First-principles data

| compound | symmetry | system | functional | remark | result |
|---|---|---|---|---|---|
| PdAgO3 | Cmmm | neutral O vacancy (3-fold site), 30-atom cell, from the pure elements | SevenNet-l3i5 (machine-learned potential) | - | defect formation enthalpy ΔH_f 0.81 eV |
| InSn | No. 187 | (11-20) face, thickness t = 19.4 Å | DFT (LDA) | doubtful: the cells may differ in a second way, such as a distortion that only some of them made, so their differences needn't come from the stated change | work function φ 4.03 eV |
| TaCo2B4 | Immm | (001) surface, 18.5 Å film | DFT (LDA) | - | work function φ 5.34 eV |
| Y2Cu4GaAl3 | No. 115 | neutral Ga-on-Y antisite, 30-atom simulation cell, with respect to the elemental phases | DFT-HSE06 | doubtful: it includes the strain energy of another functional's geometry | defect formation enthalpy ΔH_f 3.28 eV |
| ZrMoS2Te2 | No. 156 | neutral S vacancy (next to 3 Zr), 24-atom simulation cell, with respect to the elemental phases | DFT-r2SCAN | doubtful: it includes the strain energy of another functional's geometry | defect formation enthalpy ΔH_f 3.25 eV |
| VWCr2 | No. 225 | (110) face, thickness t = 8.3 Å | DFT-PBEsol | - | electronic density of states near the Fermi level (within about 0.2 eV) 0.910 states/eV per atom |
| Ti2TaNbC2 | P3m1 | neutral C vacancy (next to 3 Nb and 3 Ta), 48-atom cell | r2SCAN+SOC | - | electronic density of states near the Fermi level (within about 0.4 eV) 0.686 states/eV per atom |
| Sn2SiGe3 | No. 1 | Bi on the Ge site (site 3 of 6), 1 in every 12 substituted | r2SCAN+rVV10+SOC | - | computed gap between the highest occupied and lowest unoccupied levels 0.000 eV |
| Pt5Au | P4/mmm | (110) surface, 3.9 Å film | r2SCAN+SOC | doubtful | electronic density of states near the Fermi level (within about 0.2 eV) 1.238 states/eV per atom |
| MgRuGa | - | (100) surface slab, about 10 Å thick, orientation given in the ordered crystal's axes, with aluminum in place of the outermost gallium | DFT-PBEsol | - | work function φ 4.25 eV |
| ScGaAl8N10 | No. 8 | - | DFT-r2SCAN | - | ΔE_f -1.56 eV per atom |
| Hg2Zn3Se4Te | No. 44 | (010) face, thickness t = 6.3 Å | DFT-r2SCAN | - | CBM depth below vacuum 4.17 eV |
| TaNb5Mo6 | Immm | (001) surface, 20.3 Å film | MACE-MPA-0 (machine-learned potential) | - | surface energy per unit area 2.55 J m-2 |
| Ba2LaRuO6 | No. 2 | Cl on the O site (site 1 of 3), 1 in every 24 substituted | DFT-PBEsol | not the ground state | total spin magnetic moment of the cell 11 Bohr magnetons; largest atomic spin magnetic moment 1.528 Bohr magnetons |
| ScZr4Se8 | No. 166 | - | DFT-HSE06 | - | electronic density of states near the Fermi level (within about 0.4 eV) 0.336 states/eV per atom |
| TaCrP | No. 157 | neutral O at an interstitial site, 27-atom simulation cell | PBEsol+DMFT | - | maximum PM-phase persistent d-shell moment 0.513 Bohr magnetons; maximum instantaneous local moment of a d shell 2.008 Bohr magnetons |
| Ti6Bi2P | No. 189 | (10-10) face, thickness t = 6.3 Å | AM05 | doubtful: it includes the strain energy of another functional's geometry | surface energy per unit area 1.30 J m-2 |
| Zr2Ni4ZnAl | No. 164 | (10-10) face, thickness t = 10.5 Å | DFT-r2SCAN | - | work function φ 3.71 eV |
| In3GaAl2As6 | No. 8 | neutral Al vacancy (site 1 of 2), 36-atom simulation cell, with respect to the elemental phases | OFR2 | doubtful: it includes the strain energy of another functional's geometry | defect formation enthalpy ΔH_f 4.14 eV |
| In3Ga2N5 | R3m | neutral N interstitial, 30-atom cell | TPSSh | doubtful: the moment doesn't fit the electron count, so bands are partly filled on this k-mesh | total spin magnetic moment of the cell 1.5 Bohr magnetons; largest atomic spin magnetic moment 0.488 Bohr magnetons |
| Ca5Bi3O12 | P-62m | neutral O vacancy (5-fold site), 40-atom cell, from the pure elements | DFT-HSE06 | doubtful: it includes the strain energy of another functional's geometry | defect formation enthalpy ΔH_f 1.14 eV |
| RbNaMgO2 | - | (001) surface slab, about 9 Å thick, orientation given in the ordered crystal's axes, with thallium in place of the outermost rubidium | DFT-HSE06 | - | computed minimum direct band gap 3.179 eV |
| Ti8C2N3 | No. 12 | (110) face, thickness t = 10.2 Å | DFT-r2SCAN | - | electronic density of states near the Fermi level (within about 0.2 eV) 0.754 states/eV per atom |
| NiB | C2/c | Al substituting for B, 1 in 16 | DFT (LDA) | - | electronic density of states near the Fermi level (within about 0.4 eV) 0.459 states/eV per atom |